When NdHf3S6 [Cmcm] is calculated with r²SCAN+rVV10, the atomic volume is 22.4 Å³/atom. We ran DFT (r2SCAN) on Li4Al8Nb3VN16 [P2_1] and found that its atomic volume is 11.2 Å³/atom. When CdBiSb [P1] is calculated with r²SCAN+rVV10, the atomic volume is 29.0 Å³/atom. When PbGeTe2 [Pm] is calculated with r²SCAN+rVV10, the atomic volume is 32.1 Å³/atom. We ran DFT (r2SCAN) on Ca4TlPb3 [Im-3m] and found that its atomic volume is 29.8 Å³/atom. We ran DFT (r2SCAN) on AgIn2AlTe4 [P3m1] and found that its atomic volume is 33.9 Å³/atom. When V2MoTc [Fm-3m] is calculated with DFT (r2SCAN), the atomic volume is 13.9 Å³/atom. We ran DFT (r2SCAN) on Rh2Zr2O7 [Fd-3m] and found that its atomic volume is 10.9 Å³/atom. We ran DFT (r2SCAN) on BeW6O12 [R3] and found that its atomic volume is 12.2 Å³/atom. We ran DFT (r2SCAN) on GaGe2Si4As [R3m] and found that its atomic volume is 21.4 Å³/atom. When RhIrSe3 [R3c] is calculated with r²SCAN+rVV10, the atomic volume is 18.8 Å³/atom. When CeHfO4 [C2/c] is calculated with DFT (r2SCAN), the atomic volume is 12.8 Å³/atom.